DFT results

According to DFT (PBEsol), RbInSe (Cmcm) (under uniaxial strain of -1% in the [010] direction) (remark: without LO-TO splitting) has a highest zone-center phonon of 180 cm⁻¹.
At the r2SCAN+rVV10 level, Ti<sub>6</sub>FeRuRh<sub>4</sub> (I4/mmm) shows a density of states within about 0.4 eV of the Fermi level of 0.842 states/eV per atom and an energy of mixing from Ti3FeRh2 and Ti3RuRh2 in the P4/mmm structure of 6.271 meV/atom.
According to PET-OMat-S (machine-learned potential), CaCdAl<sub>8</sub>O<sub>14</sub> (C2) (under uniaxial strain of +1.5% in the [010] direction) has an energy relative to the unstrained cell of 1.442 meV/atom and a uniaxial stress, positive in tension of 2.447 GPa.
According to DFT-LDA, wurtz-stannite AgCd<sub>2</sub>GaSe<sub>4</sub> (remark: doubtful: it includes the strain energy of another functional's geometry) has a formation energy of -0.44 eV per atom.
At the AM05 level, Mn<sub>2</sub>Bi (P4/nmm) (remark: not the ground state) shows a volume of 17.0 Å³ per atom.
According to hybrid DFT (HSE06), BaAl<sub>2</sub>SiSe<sub>6</sub> (P1) ((010) in-plane biaxial strain of +2.4%, no out-of-plane cell relaxation) (remark: without LO-TO splitting) has a highest zone-center phonon of 443 cm⁻¹.
At the optB88-vdW level, LaAuO<sub>3</sub> (P2<sub>1</sub>/m) shows a hole mass (harmonic mean over directions) of 2.100 m_e.
At the DFT (r2SCAN) level, ZnPb<sub>3</sub>Te<sub>4</sub> (R3m) shows a density of 6.041 g/cm³, a mean distance to the nearest neighbour of 2.907 Å, a lattice constant a of 4.401 Å, a lattice constant c of 58.87 Å and a mean distance from the Pb site to its 4 nearest neighbours of 3.202 Å.
At the DFT (PBEsol) level, Pb<sub>3</sub>S<sub>2</sub>Se (P-3m1) shows an elastic constant C33 of 82.74 GPa, an elastic constant C44 of 49.74 GPa, a Poisson's ratio (Hill average) of 0.267, a longitudinal speed of sound in a polycrystal of 3.549 km/s, a transverse speed of sound in a polycrystal of 2.002 km/s and an elastic Debye temperature of 222.2 K.
At the DFT (PBEsol) level, Hf<sub>2</sub>Ge (I4/mcm) (+4.5% uniaxial deformation along [100], cell otherwise fixed) shows a Drude plasma energy (mean over directions) of 3.563 eV, a resistivity times mean free path, ρλ (mean over directions) of 19.17 10⁻¹⁶ Ω m², an energy relative to the unstrained cell of 28.49 meV/atom and a uniaxial stress, positive in tension of 10.28 GPa.
According to DFT (r2SCAN), BaSrZn (F-43m) has a volume of 42.6 Å³ per atom.
At the hybrid DFT (HSE06) level, LaAgAlSi<sub>2</sub> (I4mm) shows a density of states within about 0.2 eV of the Fermi level of 0.212 states/eV per atom.